DFT results

BaLaAl2Si2 (P6/mmm), neutral Ba-on-La antisite, 36-atom cell
functional: PW91
average DOS within approximately ±0.4 eV of the Fermi level: 0.535 states/eV per atom

PtCuSn2, (10-10)-oriented film, roughly 11 Å in thickness, outermost Sn sites occupied by Si
functional: PBE
average DOS within approximately ±0.2 eV of the Fermi level: 0.447 states/eV per atom

zinc-blende AlP (F-43m), (110) surface, 15.5 Å film
functional: PBE
remark: doubtful: it includes the strain energy of another functional's geometry
surface energy: 0.93 J m-2

YCu2 (Imma, no. 74), neutral V_Y, cell size N_atoms = 24
functional: PBEsol
remark: doubtful: the average over energy may be far from the value at the Fermi level itself, and can even change the other way
average DOS within approximately ±0.4 eV of the Fermi level: 0.611 states/eV per atom